Simulation summary

Crystal	Functional	Remark	Result
Pm-3m MgAu(110) on Fm-3m Al(110)	r²SCAN+rVV10	-	work of separation W_sep 1.76 J/m2; d_min (film–substrate) 2.53 Å; ΔΦ (MgAu relative to Al) -0.03 eV
bilayer Nb2PdSe6	r²SCAN+rVV10	this method failed a lab check: work of separation	ideal work of separation 0.352 J/m2
ScAlO3(100) [Pnma]/AlAsO4(01-12) [P3121] interface	r²SCAN+rVV10	-	work of separation W_sep 1.89 J/m2; d_min (film–substrate) 1.84 Å; interface dipole potential -3.17 eV
P4/nmm TaMoN(001) on Fm-3m TiN(100)	r²SCAN+rVV10	-	work of separation W_sep 3.33 J/m2; d_min (film–substrate) 2.13 Å; ΔΦ (TaMoN relative to TiN) -0.15 eV
BN(100) [F-43m]/Pb2ZrTiO6(110) [I4mm] [perovskite (100)] interface	r²SCAN+rVV10	-	work of separation W_sep 2.91 J/m2; d_min (film–substrate) 1.38 Å; interface dipole potential 1.15 eV
Au(111) on SnO2(100) (rutile structure)	r²SCAN+rVV10	this method failed a lab check: a work of adhesion's change between two substrates	work of separation W_sep 0.76 J/m2; Wad (capped at 2γ_metal) 0.76 J/m2; Young–Dupré contact angle 112 °
Cu3Al(100) [Pmmn]/CrO2(101) [P42/mnm] interface	r²SCAN+rVV10	-	work of separation W_sep 2.96 J/m2; d_min (film–substrate) 1.82 Å; ΔΦ (Cu3Al relative to CrO2) -1.07 eV
La2TiO5(001) [Pnma]/CaIn2P2(0001) [P63/mmc] interface	r²SCAN+rVV10	-	work of separation W_sep 1.15 J/m2; d_min (film–substrate) 2.07 Å; interface dipole potential -1.34 eV
Be(0001)/YF3(010)	r²SCAN+rVV10	this method failed a lab check: a work of adhesion's change between two substrates	work of separation W_sep 0.30 J/m2; Wad (capped at 2γ_metal) 0.30 J/m2; Young–Dupré contact angle 148 °
CdSnAs2(110) [I-42d]/GaSb(110) [F-43m] interface	r²SCAN+rVV10	-	ideal work of separation 1.36 J/m2; closest approach of atoms across the junction 2.43 Å; interface dipole energy 0.08 eV
P-3m1 Ti2O(10-10) on P42/mnm NiF2(100)	r²SCAN+rVV10	this method failed a lab check: work of separation	work of separation W_sep 2.39 J/m2
Zr(0001)/CoSi(001)	r²SCAN+rVV10	this method failed its lab check	work of separation W_sep 4.11 J/m2; Wad (capped at 2γ_metal) 3.90 J/m2; Young–Dupré contact angle 0 °
Fm-3m LaMg3(100) on Pnma YScO3(100)	r²SCAN+rVV10	this method failed a lab check: work of separation	work of separation W_sep 1.34 J/m2
Ru(0001) on MgCO3(10−14) (calcite structure)	r²SCAN+rVV10	this method failed a lab check: a work of adhesion's change between two substrates	work of separation W_sep 0.67 J/m2; Wad (capped at 2γ_metal) 0.67 J/m2; Young–Dupré contact angle 142 °
YbHg(110) [Pm-3m]/PbSe(110) [Fm-3m] interface	r²SCAN+rVV10	this method failed a lab check: work of separation	work of separation W_sep 1.32 J/m2
P63/mmc Ti2AlC(0001) on Immm K2PtS2(011)	r²SCAN+rVV10	this method failed a lab check: work of separation	work of separation W_sep 2.22 J/m2